Relaxed structures from a DFT study of interstitial N near the interface of amorphous HfO2 on amorphous InGaZn4O7

They can include metastable forms and reference structures, such as a clean host or a free molecule. Learned potentials proposed many of the starting structures, and made any amorphous part.

A periodic cell (Ga11Hf40In11NO157Zn44, charge -3), relaxed in r2SCAN:
264
Lattice="11 0 0 0 11 0 0 0 26.5684" pbc="T T T"
O 4.386 8.622 0.2
N 7.052 8.795 0.399
O 2.994 6.484 0.549
O 0.034 7.17 0.623
In 1.573 2.541 0.788
O 9.789 9.511 0.986
Zn 7.42 6.954 1.101
Zn 0.165 10.838 1.107
Zn 5.998 1.694 1.264
O 6.164 5.475 1.345
O 1.365 4.493 1.395
Zn 2.807 8.34 1.394
O 1.871 9.982 1.461
O 5.267 10.798 1.543
In 7.909 10.393 1.571
Zn 4.413 6.042 1.903
Zn 3.383 0.046 2.046
O 10.952 1.62 2.01
Zn 10.22 7.926 2.252
O 7.904 1.26 2.446
O 2.715 1.838 2.397
O 5.55 3.004 2.575
O 8.929 4.044 2.671
Zn 6.952 4.266 2.695
Ga 9.356 2.284 2.803
O 8.472 7.184 2.764
O 4.139 7.739 2.87
Zn 5.303 9.19 2.862
Zn 1.512 5.119 3.176
O 3.521 5.336 3.549
O 7.004 9.821 3.565
Zn 1.07 1.801 3.69
In 3.834 3.174 3.683
O 0.171 6.457 3.662
O 10.292 9.117 3.961
O 4.083 10.53 3.978
In 9.077 5.651 4.114
Zn 5.909 0.334 4.352
O 1.78 3.488 4.385
O 10.052 1.833 4.534
Zn 8.246 8.665 4.501
O 7.107 4.848 4.596
Ga 3.604 6.934 4.64
O 2.224 8.328 4.589
Zn 10.198 10.902 4.738
Ga 0.453 7.898 4.795
O 1.356 0.271 5.066
O 5.063 2.051 5.051
Ga 2.809 9.997 5.155
Zn 6.429 3.338 5.513
O 5.109 7.378 5.623
O 8.315 7.147 5.67
Zn 1.107 4.646 5.864
O 10.101 4.925 5.854
Zn 9.628 3.028 6.118
Zn 6.556 6.119 6.08
O 8.925 10.316 6.094
O 2.473 6.058 6.187
O 6.063 10.827 6.343
Ga 1.238 1.327 6.621
O 0.157 7.88 6.605
O 7.832 2.379 6.727
Zn 5.415 8.958 6.705
Zn 4.727 1.27 6.783
Ga 7.743 0.463 6.931
O 0.539 2.984 6.914
O 5.408 4.502 6.889
O 3.35 9.464 6.883
In 9.51 6.533 7.332
O 2.897 1.096 7.401
Zn 10.261 9.531 7.378
Zn 3.741 5.249 7.486
Zn 2.039 7.657 7.546
O 0.106 0.308 7.679
O 7.698 5.49 7.979
O 6.38 8.319 8.319
In 6.654 3.614 8.423
O 5.263 1.996 8.521
Ga 2.71 10.448 8.469
Zn 0.682 3.871 8.706
O 7.731 0.245 8.751
O 10.747 5.563 8.75
O 3.496 6.888 8.817
O 9.452 8.377 8.766
O 1.477 9.103 8.83
O 2.645 4.133 8.879
Zn 3.356 2.345 9.214
Ga 0.262 0.922 9.425
Zn 4.668 8.342 9.399
Zn 5.789 0.51 9.625
In 6.763 6.429 9.59
O 4.226 10.235 9.612
O 2.066 0.774 9.832
O 10.688 2.595 9.799
In 7.742 9.317 9.792
O 5.357 4.889 10.06
In 10.982 8.943 10.329
Zn 8.298 1.345 10.435
O 7.39 3.106 10.447
In 3.303 5.512 10.446
O 10.136 10.892 10.407
Ga 10.309 5.909 10.476
O 6.068 7.988 10.832
O 8.456 6.126 10.897
O 4.081 2.099 11.071
O 0.564 7.104 11.105
O 6.943 10.974 11.117
Zn 5.586 3.358 11.38
O 8.966 8.862 11.517
In 3.351 10.983 11.541
Zn 8.425 4.272 11.652
O 10.424 4.545 11.741
Zn 10.76 2.615 11.755
O 1.606 9.787 11.944
O 2.278 4.611 12.085
O 3.731 6.874 12.137
Zn 2.085 7.943 12.205
O 9.089 1.596 12.336
Zn 9.405 10.622 12.263
Zn 2.727 2.683 12.374
Ga 5.199 7.943 12.525
Zn 8.322 7.38 12.555
O 4.732 9.723 12.604
O 1.022 1.806 12.942
Zn 6.388 10.788 12.961
Zn 0.581 5.448 13.075
O 5.154 4.014 13.204
O 6.554 7.058 13.434
O 3.729 0.908 13.497
O 8.177 4.115 13.584
Zn 3.49 5.131 13.614
Zn 1.05 10.841 13.685
O 6.538 1.619 13.821
O 1.386 7.121 13.811
Ga 8.268 2.281 13.895
O 9.533 6.672 13.927
O 10.198 9.969 13.908
Zn 6.482 5.114 13.988
O 7.168 9.616 14.327
O 2.937 3.195 14.367
Zn 10.744 8.121 14.372
O 10.912 4.264 14.626
Zn 4.074 10.244 14.618
Hf 4.791 2.246 14.691
O 4.51 8.227 14.803
O 2.173 9.7 14.897
Hf 1.109 2.674 14.95
O 9.308 1.546 15.229
Hf 9.26 5.236 15.351
O 3.108 5.745 15.444
Hf 8.75 10.35 15.414
Hf 2.575 7.698 15.467
O 0.977 0.837 15.569
O 7.253 5.923 15.624
Hf 6.506 7.878 15.554
O 4.752 0.708 16.057
O 5.067 3.753 16.089
O 8.121 3.76 16.238
O 0.637 7.929 16.201
O 8.453 8.381 16.178
O 7.521 0.475 16.587
O 1.788 3.309 16.748
O 10.262 10.001 16.652
Hf 1.315 10.281 16.872
O 5.4 6.615 17.045
Hf 3.367 4.602 17.132
O 9.786 6.036 17.118
O 5.878 9.137 17.053
O 2.901 8.802 17.213
Hf 8.684 2.102 17.288
Hf 6.596 4.779 17.425
Hf 10.094 8.046 17.52
Hf 5.825 0.112 17.692
O 10.194 3.512 17.989
O 1.923 0.732 18.063
Hf 4.475 7.964 18.206
O 10.13 1.037 18.312
O 2.941 6.247 18.279
O 7.261 2.969 18.433
Hf 0.881 2.338 18.496
O 4.892 4.356 18.532
O 0.383 9.381 18.66
O 7.691 5.881 18.782
O 8.762 8.724 19
O 4.683 9.925 18.975
O 7.497 0.42 19.065
O 2.38 3.791 19.059
O 5.027 1.521 19.176
Hf 9.606 5.146 19.173
O 0.186 6.827 19.274
Hf 9.324 10.695 19.643
O 5.645 7.511 19.855
Hf 1.804 5.649 20.022
Hf 4.172 3.234 20.071
Hf 7.249 2.099 20.441
O 0.129 4.471 20.42
Hf 7.664 7.705 20.361
Hf 1.053 8.797 20.408
O 0.666 1.912 20.472
O 8.709 3.726 20.472
Hf 4.317 0.033 20.555
O 2.713 7.546 20.604
O 2.371 10.323 20.634
O 9.041 1.253 20.928
O 9.027 6.423 20.967
O 5.859 3.5 21.097
O 10.835 10.36 21.078
O 3.307 1.706 21.205
O 3.305 4.799 21.22
O 6.151 0.546 21.409
O 8.293 9.568 21.353
Hf 10.196 2.901 21.546
Hf 4.649 7.453 21.686
Hf 1.549 0.738 21.906
O 4.7 9.522 21.87
O 10.932 8.021 22.074
O 1.232 5.905 22.331
O 6.7 7.966 22.271
O 5.423 5.833 22.474
O 7.561 2.512 22.717
Hf 6.529 10.075 22.696
O 1.361 3.088 22.82
Hf 9.904 6.166 22.773
Hf 9.913 9.895 22.907
O 10.766 1.097 23.036
Hf 6.372 4.176 23.026
Hf 2.655 4.518 23.118
O 1.445 9.756 23.054
O 10.068 4.132 23.194
O 3.478 7.493 23.309
O 7.952 5.596 23.408
Hf 1.492 7.682 23.475
O 4.45 3.475 23.603
O 2.493 0.896 23.748
O 8.995 8.008 23.703
O 8.229 10.817 23.657
O 5.662 0.549 24.226
Hf 7.122 7.249 24.364
O 5.62 8.773 24.451
Hf 7.669 1.569 24.604
Hf 0.284 2.526 24.567
O 10.997 6.753 24.605
O 2.454 5.764 24.741
Hf 4.012 1.869 24.83
O 10.713 9.665 24.842
O 7.068 3.606 25.018
Hf 1.792 10.451 25.023
O 9.401 2.176 25.199
Zn 8.93 4.476 25.215
O 5.596 6.104 25.241
O 2.14 8.463 25.296
O 2.265 3.001 25.383
Hf 3.96 7.293 25.36
O 10.889 4.207 25.744
O 7.847 8.881 25.709
Hf 9.804 8.129 25.796
O 3.606 0.07 25.878
O 8.444 6.414 25.917
O 0.774 0.952 26.025
Hf 5.525 10.163 26.037
Zn 5.788 4.387 26.306
O 7.093 0.621 26.403
O 4.89 2.654 26.421
Hf 1.119 5.712 26.352

A periodic cell (Ga11Hf40In11NO157Zn44, charge -3), relaxed in r2SCAN:
264
Lattice="11 0 0 0 11 0 0 0 26.5684" pbc="T T T"
O 4.426 8.605 0.083
O 3.005 6.478 0.595
O 0 7.091 0.579
In 1.429 2.589 0.837
O 9.735 9.492 0.948
O 6.71 9.036 1.02
Zn 0.112 10.827 1.055
O 1.898 10.008 1.217
O 6.137 5.528 1.339
Zn 7.234 7.152 1.307
Zn 5.901 1.804 1.442
Zn 2.891 8.388 1.376
O 5.129 0.021 1.484
O 1.362 4.551 1.467
In 8.009 10.517 1.626
O 10.83 1.619 2.011
Zn 4.39 6.012 1.969
Zn 3.289 0.103 2.085
Zn 10.13 7.917 2.192
O 7.784 1.471 2.293
O 2.583 1.88 2.461
O 5.369 3.228 2.598
Zn 5.469 9.241 2.596
O 8.875 4.159 2.687
Zn 6.889 4.359 2.728
Ga 9.273 2.393 2.787
O 4.199 7.825 2.841
O 8.39 7.307 2.882
Zn 1.434 5.216 3.229
O 3.431 5.438 3.608
O 0.076 6.545 3.649
O 7.027 10.019 3.629
Zn 0.955 1.865 3.716
In 3.697 3.232 3.751
O 10.252 9.21 3.926
O 3.983 10.58 3.95
In 9.011 5.732 4.165
Zn 5.767 0.31 4.405
O 1.67 3.562 4.423
O 9.935 1.899 4.517
O 2.172 8.384 4.545
Zn 8.189 8.743 4.523
O 7.057 4.904 4.635
Ga 3.595 7.063 4.598
Zn 10.125 10.967 4.736
Ga 0.387 7.987 4.773
O 1.273 0.327 5.08
O 4.987 2.087 5.057
Ga 2.741 10.055 5.15
Zn 6.344 3.384 5.509
O 8.25 7.224 5.719
O 5.05 7.422 5.667
Zn 1.039 4.715 5.922
O 10.04 4.983 5.882
Zn 9.554 3.085 6.124
Zn 6.506 6.171 6.123
O 8.876 10.382 6.111
O 2.385 6.121 6.247
O 5.985 10.868 6.399
Ga 1.18 1.37 6.641
O 0.095 7.951 6.585
O 7.76 2.428 6.734
Zn 5.355 8.999 6.74
Zn 4.666 1.333 6.802
Ga 7.678 0.512 6.937
O 0.455 3.017 6.929
O 5.349 4.538 6.903
O 3.284 9.511 6.871
O 2.84 1.143 7.418
In 9.462 6.592 7.354
Zn 10.2 9.579 7.376
Zn 3.687 5.302 7.484
Zn 1.986 7.682 7.547
O 0.082 0.326 7.704
O 7.648 5.529 7.993
O 6.341 8.348 8.343
In 6.609 3.651 8.425
O 5.22 2.037 8.538
Ga 2.667 10.475 8.47
Zn 0.635 3.9 8.721
O 7.699 0.28 8.756
O 10.705 5.597 8.758
O 3.469 6.914 8.846
O 9.416 8.412 8.772
O 1.459 9.11 8.847
O 2.598 4.157 8.891
Zn 3.31 2.373 9.229
Ga 0.234 0.944 9.444
Zn 4.631 8.365 9.43
Zn 5.758 0.537 9.617
In 6.726 6.456 9.616
O 4.196 10.262 9.604
O 2.035 0.79 9.85
O 10.658 2.615 9.822
In 7.705 9.345 9.8
O 5.33 4.904 10.069
In 10.952 8.954 10.323
Zn 8.273 1.369 10.43
O 7.367 3.127 10.445
O 10.111 10.9 10.409
In 3.278 5.523 10.452
Ga 10.283 5.927 10.489
O 8.43 6.138 10.908
O 6.036 8.011 10.861
O 4.052 2.111 11.077
O 0.537 7.123 11.116
O 6.912 10.998 11.114
Zn 5.564 3.361 11.369
O 8.934 8.879 11.521
In 3.337 10.995 11.537
Zn 8.408 4.28 11.652
Zn 10.752 2.633 11.776
O 10.408 4.561 11.752
O 1.596 9.803 11.954
O 2.261 4.614 12.098
O 3.715 6.876 12.155
Zn 2.073 7.957 12.19
O 9.077 1.606 12.324
Zn 9.397 10.637 12.257
Zn 2.711 2.688 12.396
Zn 8.302 7.393 12.558
Ga 5.175 7.953 12.561
O 4.712 9.741 12.619
O 1 1.827 12.984
Zn 6.385 10.782 12.954
Zn 0.579 5.456 13.077
O 5.14 4.006 13.194
O 6.542 7.039 13.438
O 3.697 0.93 13.495
O 8.181 4.115 13.59
Zn 3.492 5.141 13.607
Zn 1.052 10.861 13.692
O 6.538 1.614 13.819
O 1.388 7.134 13.804
Ga 8.266 2.28 13.885
O 9.539 6.678 13.909
O 10.205 9.979 13.892
Zn 6.477 5.096 13.974
Zn 10.747 8.132 14.342
O 7.153 9.592 14.31
O 2.935 3.212 14.395
Zn 4.079 10.259 14.619
Hf 4.789 2.235 14.683
O 10.93 4.281 14.655
O 4.512 8.219 14.778
O 2.179 9.723 14.909
Hf 1.121 2.691 14.985
O 9.318 1.534 15.204
Hf 9.271 5.259 15.348
O 3.101 5.753 15.443
Hf 2.579 7.711 15.448
Hf 8.741 10.321 15.385
O 0.981 0.855 15.613
O 7.252 5.89 15.622
Hf 6.499 7.844 15.551
O 4.765 0.692 16.045
O 5.082 3.76 16.047
O 8.465 8.343 16.129
O 8.19 3.754 16.243
O 0.645 7.933 16.181
O 7.536 0.457 16.558
O 10.255 9.987 16.623
O 1.824 3.296 16.808
Hf 1.308 10.277 16.876
O 5.378 6.567 17.03
O 5.877 9.097 17.043
Hf 3.371 4.62 17.121
O 9.802 6.022 17.134
Hf 8.73 2.063 17.239
O 2.888 8.775 17.222
Hf 6.591 4.701 17.378
Hf 10.101 8.025 17.486
Hf 5.843 0.063 17.686
O 1.946 0.686 18.107
O 10.249 3.501 18.064
Hf 4.46 7.91 18.216
O 10.156 1.013 18.293
O 7.234 2.846 18.338
O 2.978 6.217 18.31
Hf 0.897 2.292 18.531
O 4.875 4.255 18.495
O 7.668 5.777 18.738
O 0.318 9.403 18.662
O 8.738 8.679 18.91
O 7.497 0.276 19.024
O 4.708 9.874 18.987
O 5.081 1.464 19.207
O 2.298 3.786 19.197
Hf 9.55 5.102 19.193
O 0.312 6.844 19.279
Hf 9.371 10.599 19.591
O 5.647 7.417 19.832
Hf 4.181 3.204 20.073
Hf 1.825 5.652 20.096
Hf 7.218 1.968 20.337
Hf 7.668 7.702 20.312
O 8.656 3.636 20.379
Hf 1.083 8.761 20.369
O 0.616 1.998 20.534
O 2.775 7.557 20.594
O 2.401 10.291 20.645
Hf 4.362 10.962 20.586
O 9.013 1.135 20.835
O 10.935 4.677 20.762
O 9.063 6.463 20.839
O 5.9 3.405 21.069
O 3.537 4.923 21.146
O 10.878 10.329 21.073
O 3.326 1.659 21.198
O 8.338 9.501 21.297
O 6.175 0.51 21.443
Hf 10.002 2.765 21.618
Hf 4.699 7.355 21.674
Hf 1.567 0.726 21.885
O 4.759 9.439 21.886
O 0.012 7.955 22.023
O 6.719 7.899 22.182
O 1.462 5.921 22.288
Hf 10.173 5.928 22.49
O 7.858 2.494 22.631
O 5.509 5.794 22.636
Hf 6.626 9.995 22.719
O 1.692 3.21 22.931
Hf 6.56 4.071 22.929
Hf 9.961 9.816 22.906
O 10.814 1.173 22.961
Hf 2.981 4.597 23.104
O 8.117 5.47 23.061
O 1.493 9.742 23.089
O 10.247 4.001 23.27
O 3.608 7.48 23.377
Hf 1.585 7.69 23.446
O 4.612 3.384 23.582
O 8.33 10.834 23.574
O 8.972 8.117 23.693
O 2.336 0.962 23.83
O 5.778 0.568 24.226
Hf 7.208 7.026 24.153
Hf 0.559 2.446 24.512
O 0.084 6.67 24.451
O 6.12 8.875 24.494
Hf 7.776 1.486 24.638
O 2.562 5.664 24.787
O 10.719 9.688 24.848
Hf 4.086 1.855 24.861
O 7.199 3.573 24.915
O 9.547 2.124 25.14
Zn 9.17 4.155 25.064
Hf 1.832 10.397 25.118
O 5.635 6.057 25.227
O 2.111 8.358 25.312
Hf 3.987 7.159 25.414
O 8.696 6.149 25.472
O 2.453 2.894 25.586
Hf 9.901 8.008 25.66
O 3.707 10.984 25.724
O 0.107 4.057 25.795
O 0.808 0.916 26.064
N 8.013 7.325 26.132
Hf 5.61 10.168 26.068
O 7.343 0.366 26.308
Zn 5.949 4.387 26.264
O 5.163 2.587 26.358
Hf 1.179 5.682 26.361

A periodic cell (Ga11Hf40In11NO157Zn44, charge -1), relaxed in r2SCAN:
264
Lattice="11 0 0 0 11 0 0 0 26.5684" pbc="T T T"
O 4.532 8.714 0.125
O 3.089 6.567 0.541
O 7.025 9.181 0.537
O 0.05 7.193 0.64
In 1.53 2.664 0.819
Zn 7.783 6.566 1.017
O 9.832 9.614 1.036
Zn 0.257 10.898 1.102
Zn 5.999 1.814 1.301
O 6.253 5.415 1.305
Zn 2.907 8.436 1.285
O 1.482 4.626 1.446
O 1.95 10.041 1.465
In 8.112 10.69 1.52
O 5.302 10.949 1.477
Zn 4.499 6.028 1.837
O 10.943 1.684 2.038
Zn 3.442 0.111 2.109
Zn 5.703 9.092 2.227
Zn 10.248 7.993 2.253
O 7.869 1.503 2.426
O 2.691 1.899 2.425
O 5.481 3.129 2.601
O 8.965 4.16 2.678
Zn 6.968 4.272 2.744
O 4.381 7.838 2.726
Ga 9.393 2.408 2.827
O 8.521 7.183 2.774
Zn 1.58 5.22 3.228
O 7.125 9.888 3.419
O 3.574 5.472 3.58
Zn 1.09 1.849 3.706
In 3.804 3.224 3.72
O 0.192 6.466 3.737
O 10.354 9.134 3.977
O 4.038 10.592 3.962
In 9.103 5.694 4.159
Zn 5.857 0.173 4.291
O 1.795 3.549 4.433
Ga 3.835 7.164 4.405
Zn 8.25 8.649 4.389
O 10.041 1.871 4.546
O 7.137 4.839 4.649
O 2.308 8.322 4.58
Zn 10.207 10.925 4.719
Ga 0.518 7.91 4.824
O 5.046 2.038 5.036
O 1.338 0.296 5.077
Ga 2.815 10.037 5.146
Zn 6.377 3.328 5.487
O 8.297 7.199 5.668
O 5.129 7.4 5.662
Zn 1.031 4.638 5.926
O 10.038 4.923 5.904
Zn 9.576 3.029 6.139
Zn 6.559 6.117 6.099
O 8.933 10.403 6.087
O 6.074 10.821 6.301
O 2.261 5.997 6.459
Ga 1.216 1.325 6.641
O 0.105 7.923 6.604
Zn 4.694 1.228 6.74
Zn 5.404 8.983 6.746
O 7.789 2.403 6.751
Ga 7.714 0.487 6.93
O 0.469 2.952 6.939
O 5.371 4.502 6.885
O 3.409 9.585 6.86
In 9.477 6.56 7.335
O 2.876 1.151 7.424
Zn 10.195 9.547 7.356
Zn 3.706 5.239 7.475
O 0.158 0.246 7.709
Zn 1.903 7.498 7.688
O 7.644 5.513 7.974
O 6.362 8.325 8.349
In 6.598 3.626 8.417
Ga 2.694 10.428 8.45
O 5.267 1.974 8.474
O 7.718 0.234 8.741
Zn 0.677 3.876 8.72
O 10.718 5.566 8.737
O 9.422 8.378 8.755
O 1.517 9.035 8.848
O 2.632 4.101 8.919
O 3.537 6.859 8.882
Zn 3.347 2.314 9.191
Ga 0.259 0.906 9.439
Zn 4.644 8.34 9.461
Zn 5.758 0.53 9.639
In 6.736 6.438 9.606
O 4.218 10.231 9.595
O 2.056 0.726 9.834
O 10.69 2.579 9.796
In 7.72 9.319 9.804
O 5.379 4.85 10.036
In 10.977 8.938 10.321
Zn 8.293 1.317 10.425
O 7.39 3.081 10.395
O 10.116 10.871 10.392
In 3.325 5.466 10.464
Ga 10.288 5.901 10.47
O 8.436 6.104 10.872
O 6.061 7.969 10.864
O 4.1 2.055 11.025
O 0.546 7.092 11.07
O 6.919 10.96 11.1
Zn 5.597 3.309 11.368
O 8.952 8.849 11.5
In 3.325 10.944 11.524
Zn 8.413 4.248 11.626
O 10.414 4.527 11.714
Zn 10.756 2.602 11.76
O 1.579 9.745 11.91
O 2.277 4.557 12.061
O 3.718 6.852 12.109
Zn 2.066 7.908 12.19
O 9.077 1.574 12.305
Zn 9.412 10.604 12.266
Zn 2.741 2.628 12.369
Zn 8.298 7.375 12.549
Ga 5.166 7.92 12.591
O 4.717 9.71 12.575
O 1.014 1.763 12.921
Zn 6.378 10.757 12.953
Zn 0.554 5.416 13.075
O 5.126 3.983 13.15
O 3.698 0.895 13.445
O 6.554 7.009 13.42
O 8.148 4.077 13.536
Zn 3.461 5.079 13.605
Zn 1.04 10.806 13.679
O 6.524 1.596 13.78
O 1.378 7.078 13.787
Ga 8.258 2.249 13.881
O 9.54 6.637 13.871
O 10.196 9.93 13.895
Zn 6.453 5.069 13.964
O 7.166 9.576 14.295
O 2.916 3.159 14.358
Zn 10.739 8.081 14.365
O 10.895 4.217 14.598
Zn 4.065 10.228 14.603
Hf 4.777 2.21 14.671
O 4.516 8.18 14.716
Hf 1.092 2.628 14.94
O 2.176 9.661 14.855
O 9.32 1.503 15.189
Hf 9.245 5.216 15.312
O 3.086 5.712 15.41
Hf 2.577 7.672 15.443
Hf 8.745 10.286 15.409
O 0.982 0.789 15.566
O 7.23 5.868 15.597
Hf 6.495 7.828 15.557
O 4.743 0.662 16.012
O 5.051 3.736 16.016
O 8.447 8.325 16.145
O 8.145 3.713 16.186
O 0.644 7.901 16.177
O 7.523 0.438 16.556
O 1.773 3.246 16.745
O 10.258 9.95 16.659
Hf 1.312 10.235 16.866
O 5.367 6.586 17.016
O 5.854 9.096 17.038
Hf 3.314 4.586 17.101
O 9.767 5.996 17.064
Hf 8.696 2.058 17.234
O 2.914 8.781 17.168
Hf 6.566 4.707 17.358
Hf 10.109 7.979 17.519
Hf 5.818 0.06 17.677
O 10.205 3.491 18.045
O 1.904 0.668 18.094
O 2.916 6.226 18.244
Hf 4.443 7.917 18.217
O 10.117 0.995 18.298
O 7.213 2.868 18.325
Hf 0.858 2.285 18.497
O 4.838 4.28 18.453
O 7.657 5.785 18.7
O 0.409 9.316 18.668
O 7.455 0.3 19.034
O 8.76 8.679 18.963
O 4.666 9.895 18.983
O 2.253 3.805 19.083
O 5.059 1.49 19.182
Hf 9.537 5.123 19.157
O 0.15 6.729 19.175
Hf 9.306 10.633 19.615
O 5.625 7.439 19.849
Hf 4.142 3.234 20.035
Hf 1.768 5.672 20.023
Hf 7.181 2.03 20.338
O 8.63 3.668 20.371
Hf 7.633 7.716 20.356
Hf 1.085 8.855 20.438
O 0.572 2.046 20.515
O 2.737 7.576 20.52
Hf 4.351 0.025 20.572
O 2.384 10.344 20.714
O 10.908 4.702 20.776
O 8.964 1.175 20.858
O 8.991 6.438 20.878
O 5.855 3.482 21.038
O 3.367 4.853 21.074
O 10.821 10.381 21.084
O 3.286 1.712 21.155
O 8.268 9.514 21.339
O 6.154 0.569 21.451
Hf 9.97 2.821 21.606
Hf 4.645 7.439 21.687
Hf 1.528 0.825 21.882
O 4.777 9.509 21.851
O 10.946 7.992 22.058
O 6.661 7.854 22.249
O 1.418 6.004 22.295
Hf 10.149 5.969 22.479
O 7.795 2.591 22.61
O 5.131 5.752 22.631
Hf 6.621 10.011 22.685
O 1.646 3.253 22.924
Hf 6.478 4.197 22.921
O 10.781 1.234 23
Hf 9.962 9.874 22.975
Hf 2.974 4.666 23.064
O 1.334 9.794 23.107
O 7.978 5.603 23.17
O 10.189 4.076 23.269
O 3.538 7.755 23.358
O 4.559 3.406 23.547
Hf 1.51 7.717 23.516
O 8.297 10.886 23.61
O 2.386 0.972 23.775
O 8.943 8.213 23.824
O 5.732 0.64 24.225
Hf 7.26 7.16 24.403
Hf 0.503 2.586 24.519
O 6.006 8.936 24.478
Hf 7.768 1.637 24.55
O 0.032 6.744 24.551
O 2.568 5.844 24.717
Hf 4.023 1.927 24.818
O 7.051 3.605 24.858
O 10.69 9.74 24.949
Zn 9.141 4.348 25.101
Hf 1.78 10.483 25.063
O 9.49 2.311 25.165
O 5.628 6.145 25.258
Hf 4.035 7.35 25.341
O 2.127 8.482 25.372
O 2.413 2.997 25.512
O 8.656 6.119 25.701
O 3.642 0.074 25.784
O 0.145 4.169 25.814
Hf 9.811 8.12 25.817
Hf 5.581 10.364 25.944
O 0.816 1.003 26.067
Zn 5.861 4.387 26.21
Hf 1.209 5.789 26.337
O 7.241 0.7 26.353
O 4.999 2.647 26.396
N 7.757 8.112 26.43
